cubic Mo2IrNiSi2 (F-43m), at 4 GPa by DFT (r2SCAN) → density of states within about 0.4 eV of the Fermi energy 0.895 states/eV per atom
Ni2Rh2Al5Si3 (Fmm2) by rMS-RPBEl → density of states within about 0.4 eV of the Fermi energy 0.386 states/eV per atom